Calculated properties

1. tetragonal thallium indium telluride (space group I4/mcm, no. 140): BEEF-vdW formation energy -0.39 eV/atom